DFT results

DFT-r2SCAN predicts that Ru₃Ni₂Si₅ (R-3m) has a DOS near E_F (about ±0.2 eV) of 0.692 states/eV per atom. DFT-PBEsol predicts that A15 Mo₃Ge (under an applied pressure of 3 GPa) has a DOS near E_F (about ±0.2 eV) of 0.516 states/eV per atom. r2SCAN+rVV10 gives Ta4C3 (R-3m) (on the lattice of Hf4C3) a DOS near E_F (about ±0.2 eV) of 0.269 states/eV per atom. LAK gives Sc3Pd2In4 (P-6) a DOS near E_F (about ±0.2 eV) of 0.310 states/eV per atom. r2SCAN+SOC gives Nb8Pt (Fmmm) a DOS near E_F (about ±0.2 eV) of 0.766 states/eV per atom. DFT-r2SCAN gives CoMn (P3m1) a DOS near E_F (about ±0.2 eV) of 1.039 states/eV per atom, a ⟨v_F⟩ of 2.442 10⁵ m/s, an electron spin polarization in an energy window around E_F of 13.80 % and a maximum spin magnetic moment on a single atom of 2.774 Bohr magnetons. DFT (LDA) gives WTaCo₃Ir (R3m) a DOS near E_F (about ±0.2 eV) of 1.263 states/eV per atom. PBEsol+SOC predicts that Hf₃CrN₄ (R-3m) has a DOS near E_F (about ±0.2 eV) of 0.268 states/eV per atom, a maximum spin magnetic moment on a single atom of 1.919 Bohr magnetons and a magnitude of the largest atomic orbital magnetic moment of 0.015 Bohr magnetons.